| compound | case | theory | remark | energy of the pre-reaction complex relative to the gas-phase molecule and the bare glass [eV] |
|---|---|---|---|---|
| borophosphosilicate glass (BPSG) with 3 B and 2 P atoms per 14 Si atoms (Si28B6P4O75 cell) | reaction P-O + CH3OH → P-OCH3 + H-O of one molecule with one P-O bond, at one 1.58 Å bond picked for a low transition state, with the attacked P bonded to 4 O, and the leaving O to 1 P and 1 Si at an angle of 137° to the bond | PBE0-D3(BJ) on r2SCAN+rVV10 geometries | not checked against measurements; the glass is a bond-switching model | -0.57 |
| hydrogenated amorphous silicon, with 10% H (modelled as H12Si108) | reaction Si-Si + HBr → Si-Br + H-Si of one molecule with one Si-Si bond, at one 2.29 Å bond picked as typical, with the attacked Si bonded to 1 H and 3 Si, and the leaving Si to 4 Si at angles of 103°, 113° and 123° to the bond | r2SCAN on r2SCAN+rVV10 geometries | not checked against measurements; a learned potential made the glass; some cells of the glass have a lower form | 1.47 |
| a-HfSiO4 | reaction Hf-O + CH3OH → Hf-OCH3 + H-O of one molecule with one Hf-O bond, at one 2 Å bond picked for a low transition state, with the attacked Hf bonded to 6 O, and the leaving O to 1 Si and 1 Hf at an angle of 164° to the bond | PBE0-D3(BJ) on r2SCAN+rVV10 geometries | not checked against measurements; a learned potential made the glass; other bonds change too; the search is unsure in glasses with a metal | -0.97 |
| amorphous SiBCN (hydrogen content 8 at.%, cell composition Si28B24N54C8H10) | reaction Si-N + CH3OH → Si-OCH3 + H-N of one molecule with one Si-N bond, at one 1.78 Å bond picked as typical, with the attacked Si bonded to 4 N, and the leaving N to 3 Si at angles of 111° and 122° to the bond | PBE0-D3(BJ) on r2SCAN+rVV10 geometries | not checked against measurements; the glass is a bond-switching model; this glass's gap and easiest reactions may be those of defects | 1.20 |
| porous OSG low-k dielectric (SiCOH) with Si:CH3 = 3:2 (represented by Si27C18O45H54) | reaction Si-CH3 + HBr → Si-Br + CH4 of one molecule with one Si-CH3 bond, at one 1.84 Å bond picked for a low transition state, with the attacked Si bonded to 3 O and 1 C, and the leaving C to 3 H and 1 Si at angles of 111°, 111° and 112° to the bond | PBE0-D3(BJ) on r2SCAN+rVV10 geometries | not checked against measurements; the glass is a bond-switching model | -0.45 |
| amorphous hydrogenated silicon carbide (a-SiC:H) containing 42 at.% hydrogen (Si40C44H60 model) | reaction Si-C + HCl → Si-Cl + H-C of one molecule with one Si-C bond, at one 1.9 Å bond picked for a low transition state, with the attacked Si bonded to 4 C, and the leaving C to 4 Si at angles of 84°, 104° and 136° to the bond | rev-vdW-DF2 on r2SCAN+rVV10 geometries | not checked against measurements; the glass is a bond-switching model | -0.18 |
| amorphous ZrSiO4 | reaction Zr-O + NH3 → Zr-NH2 + H-O of one molecule with one Zr-O bond, at one 1.98 Å bond picked for a low transition state, with the attacked Zr bonded to 6 O, and the leaving O to 2 Zr at an angle of 103° to the bond | r2SCAN+rVV10 | not checked against measurements; a learned potential made the glass; other bonds change too; the search is unsure in glasses with a metal | -1.24 |
| a-Al3O3N | reaction Al-N + NH3 → Al-NH2 + H-N of one molecule with one Al-N bond, at one 2.04 Å bond picked for a low transition state, with the attacked Al bonded to 1 O and 3 N, and the leaving N to 4 Al at angles of 107°, 110° and 112° to the bond | r2SCAN+rVV10 | not checked against measurements; a learned potential made the glass; other bonds change too; the search is unsure in glasses with a metal | 1.05 |
| non-crystalline silicon oxycarbide containing 9 atom % C but no H (simulation cell Si42C10O64) | reaction Si-O + CH3OH → Si-OCH3 + H-O of one molecule with one Si-O bond, at one 1.67 Å bond picked as typical, with the attacked Si bonded to 3 O and 1 C, and the leaving O to 2 Si at an angle of 131° to the bond | rev-vdW-DF2 on r2SCAN+rVV10 geometries | not checked against measurements; the glass is a bond-switching model; other bonds change too | -0.51 |
| amorphous GeSe2 | reaction Ge-Se + H2S → Ge-SH + H-Se of one molecule with one Ge-Se bond, at one 2.38 Å bond picked for a low product, with the attacked Ge bonded to 4 Se, and the leaving Se to 2 Ge at an angle of 81° to the bond | r2SCAN on r2SCAN+rVV10 geometries | not checked against measurements; a learned potential made the glass | -0.12 |
| amorphous silicon nitride with excess silicon and 13 at.% incorporated H (SiN:H, simulated as Si52N56H16) | reaction Si-Si + NH3 → Si-NH2 + H-Si of one molecule with one Si-Si bond, at one 2.37 Å bond picked for a low product, with the attacked Si bonded to 3 N and 1 Si, and the leaving Si to 3 N and 1 Si at angles of 98°, 98° and 117° to the bond | r2SCAN+rVV10 | not checked against measurements; the glass is a bond-switching model; other bonds change too | 1.21 |
| amorphous GeSe | reaction Ge-Se + H2O → Ge-OH + H-Se of one molecule with one Ge-Se bond, at one 2.4 Å bond picked for a low product, with the attacked Ge bonded to 4 Se, and the leaving Se to 2 Ge at an angle of 94° to the bond | rev-vdW-DF2 on r2SCAN+rVV10 geometries | not checked against measurements; a learned potential made the glass | -0.17 |
| a-As2Se3 | reaction As-Se + HCl → As-Cl + H-Se of one molecule with one As-Se bond, at one 2.42 Å bond picked as typical, with the attacked As bonded to 3 Se, and the leaving Se to 2 As at an angle of 100° to the bond | rev-vdW-DF2 on r2SCAN+rVV10 geometries | not checked against measurements; a learned potential made the glass | 0.75 |
| organosilica glass (SiCOH) with Si:CH3 = 3:1 (model composition Si30C10O55H30) | reaction Si-O + HBr → Si-Br + H-O of one molecule with one Si-O bond, at one 1.62 Å bond picked for a low transition state, with the attacked Si bonded to 4 O, and the leaving O to 2 Si at an angle of 122° to the bond | rev-vdW-DF2 on r2SCAN+rVV10 geometries | not checked against measurements; the glass is a bond-switching model | -0.47 |
| a-Hf2Si2O5N2 | reaction Si-O + NH3 → Si-NH2 + H-O of one molecule with one Si-O bond, at one 1.65 Å bond picked as typical, with the attacked Si bonded to 2 O and 2 N, and the leaving O to 1 Si and 2 Hf at angles of 85° and 133° to the bond | r2SCAN+rVV10 | not checked against measurements; a learned potential made the glass; other bonds change too; the search is unsure in glasses with a metal; includes a lasting rearrangement of the glass | 0.92 |
| a-ZnSnO3 | reaction Zn-O + NH3 → Zn-NH2 + H-O of one molecule with one Zn-O bond, at one 2.01 Å bond picked for a low transition state, with the attacked Zn bonded to 4 O, and the leaving O to 2 Sn and 1 Zn at angles of 98° and 132° to the bond | r2SCAN+rVV10 | not checked against measurements; a learned potential made the glass; other bonds change too; the search is unsure in glasses with a metal; the energy may include a settling of the glass | 0.08 |
| a-HfAl2O5 | reaction Al-O + H2 → Al-H + H-O of one molecule with one Al-O bond, at one 1.79 Å bond picked as typical, with the attacked Al bonded to 4 O, and the leaving O to 1 Al and 2 Hf at angles of 120° and 128° to the bond | rev-vdW-DF2 on r2SCAN+rVV10 geometries | not checked against measurements; a learned potential made the glass; the search is unsure in glasses with a metal | 0.29 |
| amorphous GeS2 | reaction S-S + H2 → S-H + H-S of one molecule with one S-S bond, at one 2.06 Å bond picked for a low transition state, for a low product and as typical, with the attacked S bonded to 1 S and 1 Ge, and the leaving S to 1 S and 1 Ge at an angle of 101° to the bond | rev-vdW-DF2 on r2SCAN+rVV10 geometries | not checked against measurements; a learned potential made the glass | -0.10 |
| glassy SiO_x at x = 1.75 (Si40O70 structural model) | reaction Si-Si + HBr → Si-Br + H-Si of one molecule with one Si-Si bond, at one 2.3 Å bond picked for a low product, with the attacked Si bonded to 3 O and 1 Si, and the leaving Si to 3 O and 1 Si at angles of 110°, 110° and 111° to the bond | PBE0-D3(BJ) on r2SCAN+rVV10 geometries | not checked against measurements; the glass is a bond-switching model | 1.08 |
| amorphous Al2SiO5 | reaction Al-O + HCl → Al-Cl + H-O of one molecule with one Al-O bond, at one 1.81 Å bond picked as typical, with the attacked Al bonded to 4 O, and the leaving O to 1 Si and 2 Al at angles of 112° and 122° to the bond | rev-vdW-DF2 on r2SCAN+rVV10 geometries | not checked against measurements; a learned potential made the glass; other bonds change too; the search is unsure in glasses with a metal | -0.09 |
| hydrogenated amorphous carbon with 36 atomic percent hydrogen (simulated as C96H54) | reaction C=C + HBr → C(Br)-CH of one molecule with one C=C bond, at one 1.35 Å bond picked for a low transition state, with the attacked C bonded to 1 H and 2 C, and the double bond's other C to 1 H and 2 C at angles of 118° and 125° to the bond | r2SCAN on r2SCAN+rVV10 geometries | not checked against measurements; the glass is a bond-switching model; the molecule is no longer intact at the start | -0.40 |
| amorphous WO3 | reaction W-O + NH3 → W-NH2 + H-O of one molecule with one W-O bond, at one 1.7 Å bond picked as typical, with the attacked W bonded to 5 O, and the leaving O to 1 W | rev-vdW-DF2 on r2SCAN+rVV10 geometries | not checked against measurements; a learned potential made the glass; its cells are open ones, with large voids; the search is unsure in glasses with a metal | -1.17 |
| P-doped silica glass (PSG, atomic P/Si = 1/8, Si32P4O74 supercell) | reaction P=O + H2 → P(H)-OH of one molecule with one P=O bond, at one 1.46 Å bond picked for a low transition state, with the attacked P bonded to 4 O, and the double bond's O to 1 P | PBE0-D3(BJ) on r2SCAN+rVV10 geometries | not checked against measurements; the glass is a bond-switching model | -0.05 |
| fluorine-doped silicate glass (SiOF) with 7 at% F (Si36F8O68 supercell) | reaction Si-O + HBr → Si-Br + H-O of one molecule with one Si-O bond, at one 1.62 Å bond picked as typical, with the attacked Si bonded to 4 O, and the leaving O to 2 Si at an angle of 150° to the bond | rev-vdW-DF2 on r2SCAN+rVV10 geometries | not checked against measurements; the glass is a bond-switching model | -0.07 |